Computed values

monoclinic Cu2ZnSiSe3S in Cm, #8 / r²SCAN (remark: signs depend on the cell's orientation) / piezoelectric strain coefficient d11 -0.2 pC/N / piezoelectric strain coefficient d12 0.2 pC/N / piezoelectric strain coefficient d13 0.2 pC/N / piezoelectric strain coefficient d15 -0.4 pC/N / piezoelectric strain coefficient d24 1.2 pC/N / piezoelectric strain coefficient d26 0.4 pC/N
orthorhombic Ba4Ti3O10 in Fmm2, #42 / r²SCAN (remark: signs depend on the cell's orientation) / piezoelectric strain coefficient d15 -151 pC/N / piezoelectric strain coefficient d24 -4.4 pC/N / piezoelectric strain coefficient d31 -14.1 pC/N / piezoelectric strain coefficient d32 11.7 pC/N / piezoelectric strain coefficient d33 -23.2 pC/N
trigonal indium tellurate in P321, #150 / r²SCAN (remark: signs depend on the cell's orientation) / piezoelectric strain coefficient d11 1.1 pC/N / piezoelectric strain coefficient d14 -1.6 pC/N
orthorhombic Na2NiO2 in Cmc2_1, #36 / r2SCAN+U (remark: signs depend on the cell's orientation) / piezoelectric strain coefficient d15 -23.4 pC/N / piezoelectric strain coefficient d24 -1.6 pC/N / piezoelectric strain coefficient d31 -0.2 pC/N / piezoelectric strain coefficient d32 6.8 pC/N / piezoelectric strain coefficient d33 -5.8 pC/N
orthorhombic BaHgGeSe4 in Ama2, #40 / r2SCAN+rVV10 and r2SCAN (remark: signs depend on the cell's orientation) / piezoelectric strain coefficient d15 -14.2 pC/N / piezoelectric strain coefficient d24 -5.9 pC/N / piezoelectric strain coefficient d31 -0.3 pC/N / piezoelectric strain coefficient d32 -2.8 pC/N / piezoelectric strain coefficient d33 -1.3 pC/N
orthorhombic Sr2ZnAs2 in Cmc2_1, #36 / r2SCAN+rVV10 and r2SCAN (remark: signs depend on the cell's orientation) / piezoelectric strain coefficient d15 -2.2 pC/N / piezoelectric strain coefficient d24 -18.9 pC/N / piezoelectric strain coefficient d31 -0.6 pC/N / piezoelectric strain coefficient d32 -25.7 pC/N / piezoelectric strain coefficient d33 29.6 pC/N
AuAlCr4S8 in F-43m / r2SCAN and HSE06 (remark: signs depend on the cell's orientation) / piezoelectric strain coefficient d14 -2.0 pC/N
monoclinic Al3CrO6 in Pc, #7 / r2SCAN+U and HSE06 (remark: signs depend on the cell's orientation) / piezoelectric strain coefficient d31 0.4 pC/N / piezoelectric strain coefficient d32 0.0 pC/N / piezoelectric strain coefficient d33 -1.1 pC/N / piezoelectric strain coefficient d35 0.3 pC/N
β-NaCaAlF6 / r²SCAN (remark: signs depend on the cell's orientation) / piezoelectric strain coefficient d11 -0.5 pC/N / piezoelectric strain coefficient d14 0.8 pC/N
clinobarylite (BaBe2Si2O7) / r²SCAN (remark: signs depend on the cell's orientation) / piezoelectric strain coefficient d15 0.6 pC/N / piezoelectric strain coefficient d24 -0.2 pC/N / piezoelectric strain coefficient d31 1.0 pC/N / piezoelectric strain coefficient d32 0.3 pC/N / piezoelectric strain coefficient d33 3.6 pC/N
rhombohedral NbSeI in R3m, #160 / r2SCAN+rVV10 and HSE06 (remark: signs depend on the cell's orientation) / piezoelectric strain coefficient d15 -1.8 pC/N / piezoelectric strain coefficient d22 -0.1 pC/N / piezoelectric strain coefficient d31 0.2 pC/N / piezoelectric strain coefficient d33 -1.1 pC/N
Sr3WN4 in Pmn21 / r²SCAN (remark: signs depend on the cell's orientation) / piezoelectric strain coefficient d15 6.4 pC/N / piezoelectric strain coefficient d24 6.2 pC/N / piezoelectric strain coefficient d31 18.2 pC/N / piezoelectric strain coefficient d32 14.5 pC/N / piezoelectric strain coefficient d33 -42.7 pC/N
triclinic TiV3O8 in P1, #1 / r2SCAN+U and HSE06 (remark: signs depend on the cell's orientation) / piezoelectric strain coefficient d21 2.3 pC/N / piezoelectric strain coefficient d22 -3.0 pC/N / piezoelectric strain coefficient d23 1.0 pC/N / piezoelectric strain coefficient d24 1.1 pC/N / piezoelectric strain coefficient d25 0.8 pC/N / piezoelectric strain coefficient d26 -1.8 pC/N
rhombohedral TiV2MoO6 in R3, #146 / r2SCAN+U and HSE06 (remark: signs depend on the cell's orientation) / piezoelectric strain coefficient d11 14.9 pC/N / piezoelectric strain coefficient d14 35.2 pC/N / piezoelectric strain coefficient d15 -51.1 pC/N / piezoelectric strain coefficient d22 -9.0 pC/N / piezoelectric strain coefficient d31 0.4 pC/N / piezoelectric strain coefficient d33 -0.6 pC/N
CaLaGa3OS6 in P21 / r²SCAN (remark: signs depend on the cell's orientation) / piezoelectric strain coefficient d34 -1.5 pC/N / piezoelectric strain coefficient d36 4.4 pC/N
orthorhombic indium orthoniobate in Pnc2, #30 / r²SCAN (remark: signs depend on the cell's orientation) / piezoelectric strain coefficient d15 6.7 pC/N / piezoelectric strain coefficient d24 34.2 pC/N / piezoelectric strain coefficient d31 0.0 pC/N / piezoelectric strain coefficient d32 -0.8 pC/N / piezoelectric strain coefficient d33 5.9 pC/N
trigonal ordered W0.75Mo0.25TeSe in P3m1, #156 / r2SCAN+rVV10 and r2SCAN (remark: signs depend on the cell's orientation) / piezoelectric strain coefficient d15 0.0 pC/N / piezoelectric strain coefficient d22 0.4 pC/N / piezoelectric strain coefficient d31 0.0 pC/N / piezoelectric strain coefficient d33 0.1 pC/N
triclinic Ag2AlAsS4 in P1, #1 / r²SCAN (remark: signs depend on the cell's orientation) / piezoelectric strain coefficient d21 -8.2 pC/N / piezoelectric strain coefficient d22 9.1 pC/N / piezoelectric strain coefficient d23 -3.3 pC/N / piezoelectric strain coefficient d24 8.9 pC/N / piezoelectric strain coefficient d25 1.3 pC/N / piezoelectric strain coefficient d26 23.4 pC/N
monoclinic YTiSi2O7 in C2, #5 / r2SCAN+U and HSE06 (remark: signs depend on the cell's orientation) / piezoelectric strain coefficient d34 -12.6 pC/N / piezoelectric strain coefficient d36 10.7 pC/N
triclinic Ba2MoO5 in P1, #1 / r²SCAN (remark: signs depend on the cell's orientation) / piezoelectric strain coefficient d21 0.1 pC/N / piezoelectric strain coefficient d22 0.0 pC/N / piezoelectric strain coefficient d23 -0.1 pC/N / piezoelectric strain coefficient d24 0.1 pC/N / piezoelectric strain coefficient d25 2.2 pC/N / piezoelectric strain coefficient d26 -2.5 pC/N
triclinic BaGa2SiSe6 in P1, #1 / r2SCAN+rVV10 and r2SCAN (remark: signs depend on the cell's orientation) / piezoelectric strain coefficient d11 -0.9 pC/N / piezoelectric strain coefficient d12 1.2 pC/N / piezoelectric strain coefficient d13 2.1 pC/N / piezoelectric strain coefficient d14 0.3 pC/N / piezoelectric strain coefficient d15 -29.5 pC/N / piezoelectric strain coefficient d16 4.5 pC/N
tetragonal Cu2CrS4 in I-42m, #121 / r2SCAN+rVV10 and r2SCAN (remark: signs depend on the cell's orientation) / piezoelectric strain coefficient d14 -6.4 pC/N / piezoelectric strain coefficient d36 1.4 pC/N
In2AlSb3 in I-4m2 / r2SCAN+rVV10 and r2SCAN (remark: signs depend on the cell's orientation) / piezoelectric strain coefficient d15 -3.2 pC/N / piezoelectric strain coefficient d31 -1.4 pC/N
LaYO3 in C2 / r²SCAN (remark: signs depend on the cell's orientation) / piezoelectric strain coefficient d14 0.6 pC/N / piezoelectric strain coefficient d16 -2.1 pC/N / piezoelectric strain coefficient d21 -0.5 pC/N / piezoelectric strain coefficient d22 -0.6 pC/N / piezoelectric strain coefficient d23 0.1 pC/N / piezoelectric strain coefficient d25 0.6 pC/N
triclinic SrCoRhO6 in P1, #1 / r2SCAN+U and HSE06 (remark: signs depend on the cell's orientation) / piezoelectric strain coefficient d21 -0.6 pC/N / piezoelectric strain coefficient d22 0.3 pC/N / piezoelectric strain coefficient d23 -0.3 pC/N / piezoelectric strain coefficient d24 0.9 pC/N / piezoelectric strain coefficient d25 5.3 pC/N / piezoelectric strain coefficient d26 1.8 pC/N
rhombohedral Ti2FeNiSb2 in R3m, #160 / r²SCAN (remark: signs depend on the cell's orientation) / piezoelectric strain coefficient d15 9.9 pC/N / piezoelectric strain coefficient d22 8.7 pC/N / piezoelectric strain coefficient d31 4.4 pC/N / piezoelectric strain coefficient d33 -7.5 pC/N
HgBeS2 in I-42d / r²SCAN (remark: signs depend on the cell's orientation) / piezoelectric strain coefficient d14 8.1 pC/N / piezoelectric strain coefficient d36 2.0 pC/N
triclinic Ag3FeF8 in P1, #1 / PBEsol+U (remark: signs depend on the cell's orientation) / piezoelectric strain coefficient d21 5.5 pC/N / piezoelectric strain coefficient d22 -5.2 pC/N / piezoelectric strain coefficient d23 0.3 pC/N / piezoelectric strain coefficient d24 -4.7 pC/N / piezoelectric strain coefficient d25 3.7 pC/N / piezoelectric strain coefficient d26 -1.9 pC/N
orthorhombic ZrGeTe4 in Cmc2_1, #36 / r2SCAN+rVV10 and r2SCAN (remark: signs depend on the cell's orientation) / piezoelectric strain coefficient d15 4.8 pC/N / piezoelectric strain coefficient d24 12.8 pC/N / piezoelectric strain coefficient d31 -2.5 pC/N / piezoelectric strain coefficient d32 7.2 pC/N / piezoelectric strain coefficient d33 2.2 pC/N
Ga2Te2Se in Cc / r2SCAN+rVV10 and r2SCAN (remark: signs depend on the cell's orientation) / piezoelectric strain coefficient d11 3.3 pC/N / piezoelectric strain coefficient d12 4.0 pC/N / piezoelectric strain coefficient d13 -2.9 pC/N / piezoelectric strain coefficient d15 3.3 pC/N / piezoelectric strain coefficient d24 6.4 pC/N / piezoelectric strain coefficient d26 -3.1 pC/N
orthorhombic Zn(NH3)CO3 in Pna2_1, #33 / r2SCAN+rVV10 and r2SCAN (remark: signs depend on the cell's orientation) / piezoelectric strain coefficient d15 -14.4 pC/N / piezoelectric strain coefficient d24 3.5 pC/N / piezoelectric strain coefficient d31 -6.8 pC/N / piezoelectric strain coefficient d32 7.8 pC/N / piezoelectric strain coefficient d33 -11.3 pC/N
Bi3W2SbO12 in P1 / r²SCAN (remark: signs depend on the cell's orientation) / piezoelectric strain coefficient d11 -3.5 pC/N / piezoelectric strain coefficient d12 -7.3 pC/N / piezoelectric strain coefficient d13 10.8 pC/N / piezoelectric strain coefficient d14 -11.2 pC/N / piezoelectric strain coefficient d15 -6.1 pC/N / piezoelectric strain coefficient d16 -84.7 pC/N